DFT results

| Crystal | Symmetry | Functional | Remark | Electron effective mass [m_e] |
|---|---|---|---|---|
| SrGe2Br6 | C2/m, monoclinic | rVV10 | - | 0.59 |
| MgZn3STe2Se | Pmm2, orthorhombic | r2SCAN | - | 0.17 |
| BaLu2Se4 | Fd-3m, cubic | r2SCAN | - | 0.51 |
| LiK2BiF6 | R-3, rhombohedral | r2SCAN | - | 1.80 |
| MgMn3SeSTe2 | Pm, monoclinic | r2SCAN | not the ground state; doubtful | 2.25 |
| Mg4GeSe5 | I4/m, tetragonal | r2SCAN | - | 0.16 |
| GaAl4P4N | P1, triclinic | r²SCAN+D3(BJ) | doubtful | 0.32 |
| B7N5P2 | I-4m2 | GFN1-xTB (tight binding) | doubtful | 1.69 |
| Rb2SF4Cl2 | I4/m, tetragonal | mBEEF | doubtful | 1.69 |
| Ba3La4Se9 | R3, rhombohedral | TASK | - | 1.28 |
| BaCaPCl | R3m, rhombohedral | AM05 | - | 0.51 |
| Sc2InAlN4 | R3m, rhombohedral | AM05 | - | 0.43 |
| Mg5STe4 | I-4, tetragonal | LDA | - | 0.16 |
| BaSrS2O8 | R-3, rhombohedral | PBEsol | - | 0.48 |
| Al5P4As | Imm2, orthorhombic | r2SCAN | doubtful | 0.32 |
| In2AlPTe3 | Cm, monoclinic | HSE06 | - | 0.14 |